First-principles data

hybrid DFT (HSE06) run on layered perovskite O₄Sr₂V, P_O (next to 1 V), 1 out of 20 finished: average DOS within approximately ±0.4 eV of the Fermi level = 0.000 states/eV per atom, total spin magnetic moment of the cell = 4 μB, largest single-site spin moment (m_max) = 0.829 μB